Calculated properties

1. Fe2Pt3 (space group Fdd2), (100) surface, 4.6 Å film: LDA net magnetization 1.52 Bohr magnetons per atom
2. SrAu₃Si₂ (100) surface (space group C2/m), d_slab = 7.3 Å: HSE06 DOS near E_F (about ±0.2 eV) 0.309 states/eV per atom
3. Co₃Pt₂NiSi₃ (11-20) surface (space group P3m1), d_slab = 3.8 Å: PBEsol γ_surf 2.12 J/m^2
4. tricalcium silicate (Ca₃SiO₅) (space group P6₃mc), V_O (q = 0) (site 3 of 3), 36-atom cell, chemical potentials of the pure elements: HSE06 defect formation enthalpy ΔH_f 6.04 eV
5. Sc₃Pt₂Ga₃ (space group P-62m): MACE-MPA-0 (machine-learned potential) formation energy -0.91 eV/atom
6. MgCd2Hg2Se5 (space group I-4m2): HSE06 theoretical VBM–CBM gap 0.96 eV
7. Ga₂GeBi (space group I-42d), Arᵢ (q = 0), 32-atom cell, chemical potentials of the pure elements: HSE06 (remark: doubtful: it includes the strain energy of another functional's geometry) defect formation enthalpy ΔH_f 1.93 eV
8. Sc₃RuCo₂Sn₃ (space group P-62m), As_Sn, 1 of 9 replaced: PET-OMat-S (machine-learned potential) energy of substitution -0.63 eV
9. In₆AsSb₅ (space group P-1), S_Sb (site 3 of 3), 1 of 10 replaced: r²SCAN unit-cell edge length a 4.200 Å, lattice constant b 7.278 Å, cell parameter along the c axis 11.38 Å, mean distance between the dopant and its 6 nearest neighbours 2.896 Å, relative variation of the volume per atom -1.762 %
10. Ca₂MnSnSe₄ (space group P2/m), V_Se (q = 0) (next to 3 Ca, 2 Mn and 1 Sn), 32-site supercell: PBEsol (remark: doubtful: the moment doesn't fit the electron count, so bands are partly filled on this k-mesh) total spin magnetic moment of the cell 19.1 μB, max. atomic spin moment m_s 4.364 μB
11. Hg₂Zn₂SeTe₃ (11-20) surface (space group P3m1), d_slab = 4.4 Å: PET-OMAD-S (machine-learned potential) γ_surf 0.18 J/m^2
12. ScAuIn (space group P63/mmc), (10-10) surface, 4.1 Å film: r²SCAN γ_surf 1.30 J/m^2
13. LiBa₄B₃N₆ (space group Im-3m): r²SCAN mean atomic volume 17.3 Å³/atom
14. ZrTi₂Te₆ (space group P-31m), two-dimensional structure, 1 ML: rev-vdW-DF2 formation energy -0.68 eV/atom
15. Cr₄Hf₂Ge₅ (space group Ibam), Cr_Hf (q = 0), 44-site supercell: PBEsol mean outward displacement of first-shell atoms from the defect site -0.038 Å, maximum host-atom displacement 0.227 Å
16. Ba2CaMg3 (space group P4/mmm): r2SCAN+rVV10 (remark: doubtful: it includes the strain energy of another functional's geometry) formation energy -0.06 eV/atom
17. MnFe₂CoNi₈ (space group P4/mmm), V_Fe (q = 0), 48-atom cell, chemical potentials of the pure elements: PBEsol defect formation enthalpy ΔH_f 1.95 eV
18. Sc₂O (100) surface (space group I4₁/amd), d_slab = 10.9 Å: r²SCAN γ_surf 1.28 J/m^2
19. Ca₃Pd₂Au (110) surface (space group P4/mmm), d_slab = 4.9 Å: r²SCAN vacuum work function 2.68 eV
20. Sc₃AsTe (space group P2₁/m): PET-OMat-S (machine-learned potential) K_0 70 GPa
21. Nb₃Ir (space group Pm-3n), Pt_Ir, 25% Pt doping: rMGGAC DOS near E_F (about ±0.4 eV) 0.786 states/eV per atom
22. BaPtZn (11-20) surface (space group P-6m2), d_slab = 13.2 Å: HSE06 (remark: doubtful) vacuum work function 2.73 eV
23. WPd₃ (space group I4/mmm), Li_Pd (site 2 of 2), 16.7% Li doping: HSE06 DOS near E_F (about ±0.4 eV) 0.493 states/eV per atom
24. bridgmanite (MgSiO3) (space group Pnma), Pb substituting for Si, 25% Pb: PBEsol theoretical E_gap (HOMO-LUMO) 1.968 eV